1. TaV3C (space group Pnma), (105) face: r2SCAN meta-GGA E_surf 3.02 J/m²